{"formula": "Al4Co2Sc3", "sg": "P-6", "case": "no spin", "xc": "optB86b-vdW", "remark": "doubtful: it includes the strain energy of another functional's geometry", "energy difference ΔE relative to the calculation started from ferromagnetic (FM) order [meV per Co atom]": 9.06}